We ran r²SCAN+rVV10 on a Cl atom (in AlCl2; bonded to Al, and to Ru of the surface) of reacted AlCl3 (split into AlCl2 (on Ru) and Cl (on Al and Ru)) on bare RuAl(110) (coverage 1.00 per nm²) (remark: other products may be lower) and found that its interatomic distance between bonded Cl and Al atoms is 2.23 Å, its adsorbate–substrate bond distance d(Cl–Ru) is 2.51 Å and its vertical position with respect to the top non-H surface atom prior to adsorption is 2.6 Å.